First-principles data

CaMgAu2 in #123
functional: DFT-PBEsol
N(E) within ~0.2 eV of E_F: 0.407 states/eV per atom
Fermi-surface average of v_F: 7.989 10⁵ m/s
G_VRH: 27.36 GPa
Young's modulus E in the Hill approximation: 72.76 GPa
elastic tensor component C11: 87.06 GPa
elastic tensor component C12: 61.46 GPa

MgZn2Te3 in #156
functional: DFT-PBEsol
formation energy per atom: -0.52 eV/atom

HfAu4Ag in #12
functional: DFT-PBEsol
remark: doubtful: the cell's symmetry or starting geometry may have kept it from a lower structure
conventional-cell β: 90.29 degrees

BaMg2PAs in #156
functional: rSCAN
calculated band gap E_g: 1.36 eV